Crystal; Space group; Case; Functional; Remark; E_surf [J m⁻²]
MgAg₃(0001); P6₃/mmc; film thickness 9.5 Å; r2SCAN; doubtful: the k-mesh, or the interpolation on it, may be too coarse; 0.9